According to LAK on r2SCAN geometries, an O atom (bonded to 2 In and 1 Zn; 3.47 Å from the defect) at interstitial H (charge +1; as a hydroxyl; nearest metals Zn at 2.3 Å, Ga at 2.6 Å, In at 2.6 Å, In at 2.7 Å and Ga at 2.9 Å) in non-crystalline In–Ga–Zn oxide with [In]:[Ga]:[Zn] = 2:3:1 (remark: such values missed their lab check; a learned potential made the glass) has a ¹⁷O quadrupole coupling C_Q (eQV_zz/h) of -2.29 MHz.
According to LAK on r2SCAN geometries, an O atom (bonded to 4 In; 2.99 Å from the defect) (the higher in coupling of 2 such) at an O vacancy with one H 2.8 Å away (charge -1; as H on metal; the missing O was bonded to 2 In and 1 Zn; the metals nearest to the vacant site are In at 1.8 Å, Zn at 1.9 Å, In at 2.5 Å, Zn at 2.7 Å and In at 3.6 Å) in amorphous In-Zn-O with In:Zn = 5:1 (remark: such values missed their lab check; a learned potential made the glass; it may ionize in a larger cell; metals trap two of the electrons, and in HSE06 such forms are almost never as stable as charge +1) has a ¹⁷O quadrupole coupling C_Q (eQV_zz/h) of 2.15 MHz.
At the r²SCAN level, an O atom (bonded to 3 Ga; 2.57 Å from the defect) at interstitial H (charge -1; as H on metal; nearest metals Ga at 1.8 Å, In at 2.0 Å, In at 2.1 Å, Ga at 3.0 Å and Ga at 3.6 Å) in amorphous In-Ga-O with In:Ga = 1:2 (remark: such values missed their lab check; a learned potential made the glass; usually not the lowest form at this charge) shows a ¹⁷O quadrupole coupling C_Q (eQV_zz/h) of 4.88 MHz and a η (EFG) of 0.08.
According to HSE06 on r2SCAN geometries, an O atom (bonded to 2 Ga and 1 Zn; 3.38 Å from the defect) at an O vacancy (charge +2; the missing O was bonded to 2 Ga and 1 Zn; nearest metals Ga at 1.6 Å, Ga at 2.4 Å, Zn at 2.8 Å, Ga at 3.4 Å and Ga at 3.6 Å) in amorphous Ga-Zn-O with Ga:Zn = 5:1 (remark: such values missed their lab check; a learned potential made the glass) has a ¹⁷O quadrupole coupling C_Q (eQV_zz/h) of 4.71 MHz.
According to r²SCAN, an O atom (bonded to 2 In and 2 Zn; 3.73 Å from the defect) at an O vacancy (charge +2; the missing O was bonded to 1 In and 3 Zn; nearest metals Zn at 2.3 Å, In at 2.4 Å, Zn at 2.8 Å, Zn at 2.9 Å and Zn at 3.0 Å) in amorphous In-Zn-O with In:Zn = 1:2 (remark: such values missed their lab check; a learned potential made the glass) has a ¹⁷O quadrupole coupling C_Q (eQV_zz/h) of 2.68 MHz and a η (EFG) of 0.34.
According to r²SCAN, an O atom (bonded to 4 In; 3.11 Å from the defect) at an O vacancy holding one H (charge +1; as H on metal; the missing O was bonded to 3 In; nearest metals In at 2.1 Å, In at 2.2 Å, In at 2.9 Å, In at 3.7 Å and In at 3.7 Å) in non-crystalline In–Ga–Zn oxide with [In]:[Ga]:[Zn] = 4:1:1 (remark: such values missed their lab check; a learned potential made the glass) has a ¹⁷O quadrupole coupling C_Q (eQV_zz/h) of 2.40 MHz and a η (EFG) of 0.64.
At the HSE06 on r2SCAN geometries level, an O atom (bonded to 2 In, 1 Ga and 1 Zn; to 2 In and 1 Ga without the defect; 3.89 Å from the defect) at interstitial H (charge -1; as a hydroxyl; nearest metals Ga at 2.3 Å, Zn at 2.4 Å, Zn at 2.7 Å, In at 2.8 Å and Ga at 2.8 Å) in non-crystalline In–Ga–Zn oxide with [In]:[Ga]:[Zn] = 1:3:2 (remark: such values missed their lab check; a learned potential made the glass; metals trap two of the electrons, and in HSE06 such forms are almost never as stable as charge +1; includes a lasting rearrangement of the glass) shows a ¹⁷O quadrupole coupling C_Q (eQV_zz/h) of 4.70 MHz.
According to r²SCAN, an O atom (bonded to 3 In and 1 Ga; 2.60 Å from the defect) at an O vacancy (charge 0; the missing O was bonded to 2 In and 1 Ga; nearest metals In at 1.9 Å, In at 2.1 Å, Ga at 2.2 Å, In at 3.6 Å and In at 3.6 Å) in amorphous In-Ga oxide (In:Ga = 2:1) (remark: such values missed their lab check; a learned potential made the glass; it may ionize in a larger cell) has a ¹⁷O quadrupole coupling C_Q (eQV_zz/h) of -3.34 MHz and a η (EFG) of 0.53.
At the LAK on r2SCAN geometries level, an O atom (bonded to 1 In and 2 Zn; 3.57 Å from the defect) at an O vacancy holding one H (charge -1; as H on metal; the missing O was bonded to 2 In and 2 Zn; nearest metals Zn at 1.5 Å, In at 1.7 Å, Zn at 2.1 Å, In at 2.5 Å and In at 3.5 Å) in non-crystalline In–Ga–Zn oxide with [In]:[Ga]:[Zn] = 2:1:3 (remark: such values missed their lab check; a learned potential made the glass; it may ionize in a larger cell; metals trap two of the electrons, and in HSE06 such forms are almost never as stable as charge +1) shows a ¹⁷O quadrupole coupling C_Q (eQV_zz/h) of 2.94 MHz.
At the r2SCAN with semicore states level, an O atom (bonded to 1 In and 2 Ga at 1.85 to 2.26 Å) in amorphous In-Ga-O with In:Ga = 3:1 (no defects, quench #7) (remark: such values missed their lab check; a learned potential made the glass) shows a ¹⁷O quadrupole coupling C_Q (eQV_zz/h) of 3.80 MHz.
At the LAK on r2SCAN geometries level, an O atom (bonded to 4 In; 3.60 Å from the defect) at an O vacancy holding two H (charge +2; as one H on metal and a hydroxyl; the missing O was bonded to 4 In; nearest metals In at 1.9 Å, In at 2.4 Å, In at 2.5 Å, In at 2.9 Å and Zn at 3.5 Å) in amorphous In-Zn-O with In:Zn = 2:1 (remark: such values missed their lab check; a learned potential made the glass) shows a ¹⁷O quadrupole coupling C_Q (eQV_zz/h) of -1.61 MHz.
According to HSE06 on r2SCAN geometries, an O atom (neighbours Ga at 1.84 Å (which has 4 O), Zn at 1.90 Å (4 O), Zn at 1.96 Å (4 O); 3.99 Å from the defect) at an O vacancy holding two H (charge 0; as two H on metals; the missing O was bonded to 4 Zn; nearest metals Zn at 1.6 Å, Zn at 2.1 Å, Zn at 2.1 Å, Zn at 2.7 Å and Zn at 3.5 Å) in amorphous Ga-Zn oxide (Ga:Zn = 1:5) (remark: such values missed their lab check; a learned potential made the glass; includes a lasting rearrangement of the glass) has a ¹⁷O quadrupole coupling C_Q (eQV_zz/h) of 4.50 MHz and a η (EFG) of 0.51.